Relaxed structures from a DFT study of Al on Ge's site next to Hf on Ge's site in GeO2 (P3121)

They can include metastable forms, forms that only their symmetry keeps from distorting, and reference structures, such as a clean host or a free molecule. Many lattices were held, and may come from another functional. Learned potentials proposed many of the starting structures, and made any amorphous part.

A supercell with the defect (1 Al, 40 Ge, 1 Hf and 84 O atoms, net moment 1 μB), relaxed in HSE06:
126
Lattice="-2.4936 4.3191 -11.3491 12.4682 -4.3191 0 -9.9746 -8.6383 0" pbc="T T T"
Ge -1.138 -1.976 -11.329
Ge 3.768 -1.957 -11.277
Al -3.28 2.533 -11.149
O -4.25 -4.72 -10.852
O -6.775 -0.414 -10.875
O -9.132 -4.711 -10.82
O 0.756 -4.737 -10.823
O -1.744 -0.442 -10.8
O 3.137 -0.418 -10.803
O 8.291 -0.372 -10.793
O 1.234 -7.358 -10.006
O -3.766 -7.315 -9.984
O -6.254 -3.01 -9.967
O -1.273 -3.04 -9.956
O -3.7 1.309 -9.977
O 1.177 1.331 -9.975
O 3.634 -3.059 -9.934
Ge -10.199 -4.335 -9.495
Ge -5.231 -4.326 -9.467
Ge 4.722 -4.332 -9.47
Ge 7.254 0.019 -9.485
Ge -0.239 -4.34 -9.449
Ge -2.741 -0.033 -9.433
Ge 2.163 0.013 -9.427
O 3.739 -5.666 -8.955
O 6.197 -1.271 -8.962
O -1.278 3.002 -8.999
O -6.262 -5.624 -8.945
O -1.263 -5.646 -8.945
O -3.748 -1.341 -8.901
O 1.152 -1.296 -8.898
O -1.785 -8.225 -8.054
O -9.27 -3.924 -8.076
O -4.226 -3.94 -8.095
O 0.751 -3.926 -8.076
O 5.748 -3.902 -8.13
O -1.749 0.411 -8.068
O 3.177 0.416 -8.072
Ge -6.135 -6.697 -7.578
Ge -1.143 -6.696 -7.559
Ge 3.845 -6.714 -7.567
Ge 6.351 -2.353 -7.614
Ge -1.138 1.965 -7.595
Ge -3.619 -2.414 -7.532
Ge 1.35 -2.385 -7.548
O -4.499 -6.993 -7.075
O 3.002 -2.596 -7.056
O 7.996 -2.579 -7.094
O 0.502 1.741 -7.073
O 0.498 -6.912 -7.036
O -1.992 -2.655 -6.965
O -6.987 -2.643 -7.043
O 0.502 -10.299 -6.242
O -6.98 -6.031 -6.204
O -2.008 -6.023 -6.202
O 2.997 -6.028 -6.206
O -4.493 -1.769 -6.171
O 0.514 -1.76 -6.154
O 5.513 -1.742 -6.212
Ge -8.62 -6.275 -5.685
Ge -3.649 -6.309 -5.719
Ge 1.358 -6.251 -5.675
Ge 6.33 -6.319 -5.664
Ge 3.873 -1.955 -5.688
Ge 8.833 -1.896 -5.729
Ge -1.126 -1.954 -5.622
O -4.346 -4.788 -5.255
O 3.242 -9.055 -5.154
O -1.77 -9.012 -5.182
O 5.733 -4.774 -5.152
O 0.743 -4.709 -5.152
O -1.712 -0.377 -5.191
O 3.281 -0.406 -5.17
O 8.712 -2.958 -4.35
O -8.771 -7.377 -4.343
O -3.775 -7.323 -4.306
O 1.231 -7.313 -4.299
O -6.291 -3.07 -4.293
O 3.739 -3.024 -4.319
O -1.234 -2.963 -4.184
Ge -5.326 -4.45 -3.857
Ge -2.749 -8.627 -3.791
Ge 2.243 -8.63 -3.791
Ge 4.756 -4.323 -3.78
Ge 9.747 -4.249 -3.842
Ge 2.249 -0.024 -3.817
Ge -0.175 -4.287 -3.732
O 1.215 -9.932 -3.281
O -6.358 -5.739 -3.322
O 8.82 -5.594 -3.288
O 1.274 -1.368 -3.323
O 6.213 -1.294 -3.258
O -1.238 -5.565 -3.225
O 3.719 -5.611 -3.249
O -4.285 -4.101 -2.513
O -6.78 -8.279 -2.4
O -1.747 -8.203 -2.432
O 3.229 -8.224 -2.414
O 0.842 -3.896 -2.379
O 5.782 -3.914 -2.431
O 10.725 -3.883 -2.44
Ge 1.362 -10.987 -1.898
Ge -6.154 -6.739 -1.903
Ge -1.137 -6.674 -1.885
Ge 3.843 -6.688 -1.886
Ge 6.379 -2.373 -1.896
Ge 1.478 -2.343 -1.883
Hf -3.495 -2.502 -1.823
O 3.007 -11.216 -1.398
O -4.514 -6.973 -1.377
O 3.143 -2.604 -1.428
O 8.031 -2.593 -1.402
O 0.49 -6.94 -1.346
O 5.474 -6.927 -1.344
O -1.646 -2.784 -1.037
O -4.406 -10.386 -0.485
O 0.519 -10.324 -0.526
O 2.991 -6.054 -0.506
O -6.973 -6.039 -0.535
O -2.032 -6.018 -0.54
O 0.749 -1.595 -0.521
O 7.902 -6.085 -0.424
Ge -1.12 -10.578 -0.008
Ge 3.855 -10.592 -0.012
Ge -3.665 -6.294 -0.015
Ge 3.907 -1.945 -0.008
